1. GaZr3C2 (#194), dilute Pb impurity: DFT (r2SCAN) heat of solution of Pb -0.91 eV, heat of solution of Pb at saturation -0.19 eV, change of volume by one atom of Pb 5.6 Å³
2. Nb3TaC4 (#65), dilute Pb impurity: DFT (r2SCAN) heat of solution of Pb 6.31 eV, heat of solution of Pb at saturation 6.31 eV, change of volume by one atom of Pb 8.7 Å³
3. Ir3Ni (#139), dilute Pb impurity: DFT (r2SCAN) heat of solution of Pb 1.89 eV, heat of solution of Pb at saturation 1.89 eV, change of volume by one atom of Pb 7.6 Å³
4. NiSi (nickel monosilicide) (#59), dilute Pb impurity: DFT (r2SCAN) heat of solution of Pb 3.13 eV, heat of solution of Pb at saturation 3.13 eV, change of volume by one atom of Pb 14.2 Å³